When the (0001) surface of Sc4Ir2Rh (R-3m) (21.9 Å film) is calculated with DFT (PBEsol), the WF is 2.9 eV. We ran TASK on the (11-20) surface of HfCuZn (P-6m2) (8.6 Å film) and found that its WF is 4.2 eV. When an Al2AgCo(100) slab (I-4m2, No. 119) (11.0 Å film) is calculated with vdW-DF-cx, the WF is 4.1 eV. We ran r2SCAN+rVV10 on a NiCuLaGe2(100) slab (P4/nmm, No. 129) (6.3 Å film) and found that its WF is 3.9 eV. When an In2BP3(100) slab (I-4m2, No. 119) (5.6 Å film) is calculated with DFT (PBEsol) (remark: doubtful), the WF is 4.9 eV. When a slab model of the (001) surface of CoIr3Ru (about 10 Å thick (on the ordered crystal's own axes), with Ni for the outermost Ir) is calculated with DFT (PBEsol), the WF is 4.8 eV. We ran BEEF-vdW on the (11-20) surface of Zr2TiNbN4 (P-6m2) (4.6 Å film) and found that its WF is 3.8 eV. We ran HSE06 hybrid DFT on the (110) surface of Pd3CuZn (Cmcm) (7.9 Å film) and found that its WF is 4.6 eV. When a slab model of the (010) surface of NbTa2AsP2 (about 15 Å thick ({10-10} on the underlying hexagonal axes)) is calculated with r2SCAN meta-GGA, the WF is 4.3 eV. We ran DFT (PBEsol) on a Cu2YLa(110) slab (Fm-3m, No. 225) (7.5 Å film) and found that its WF is 3.1 eV. We ran HSE06 hybrid DFT on an InNb8(100) slab (I4/mmm, No. 139) (14.7 Å film) and found that its WF is 3.8 eV. When an Ir2RuSi2(0001) slab (P-3m1, No. 164) (10.2 Å film) is calculated with r2SCAN+SOC, the WF is 4.9 eV. When a Sn2InAu8(001) slab (C2/m, No. 12) (12.9 Å film) is calculated with HSE06 hybrid DFT, the WF is 4.5 eV. When the (0001) surface of MgAg3Ga3 (R-3) (10.4 Å film) is calculated with DFT (PBEsol), the WF is 4.4 eV. We ran HSE06 hybrid DFT on a (10-10) film of Ca6PdBi2 (about 7 Å thick (on the ordered crystal's own axes), with Mg for the outermost Ca) (remark: doubtful: this k-mesh is coarse for a metal) and found that its WF is 3.8 eV. When an AuV8(110) slab (I4/mmm, No. 139) (6.3 Å film) is calculated with DFT (PBEsol), the WF is 4.7 eV. We ran HSE06 hybrid DFT on the (10-10) surface of IrAl6Si2 (P-62m) (11.5 Å film) (remark: doubtful) and found that its WF is 3.6 eV. When an AlCu4(0001) slab (P-3m1, No. 164) (20.3 Å film) is calculated with HSE12s (remark: doubtful), the WF is 4.8 eV. We ran v2-sregTM on a Hf2MgS4(001) slab (C2/m, No. 12) (11.0 Å film) and found that its WF is 4.9 eV. When the (010) surface of BaCu2Al (Pmmn) (6.9 Å film) is calculated with DFT (PBEsol), the WF is 3.5 eV. We ran r2SCAN meta-GGA on the (110) surface of PdAuSn (I4mm) (7.5 Å film) (remark: doubtful) and found that its WF is 4.5 eV. When a SnInPd2Sr(100) slab (P4/nmm, No. 129) (4.7 Å film) is calculated with vdW-DF-C09, the WF is 2.8 eV. When a Rh4Sc4Y5(101) slab (I4/m, No. 87) (7.8 Å film) is calculated with HSE06 hybrid DFT, the WF is 3.1 eV. When the (100) surface of YTi2Ir2 (I4/mmm) (8.4 Å film) is calculated with r2SCAN meta-GGA, the WF is 3.8 eV.